Computed values

Within DFT-PBEsol, ScInSi2O7 [C2] is found to have a static dielectric constant ε0 of 9.8.